First-principles data

r2SCAN+rVV10 run on slab model of the monoclinic HfO2 (010) surface (P21/c, free-standing, 6 cation layers), 4 H2O adsorbed on each surface per 26 Å² cell (remark: not checked against measurements) finished: surface stress f along the 5.09 Å cell axis (f > 0 for tension) = -0.65 N/m, surface stress f_⊥ (perpendicular to the 5.09 Å cell edge, positive for tension) = -1.37 N/m, absolute in-plane shear surface stress parallel to the 5.09 Å cell edge = 0.46 N/m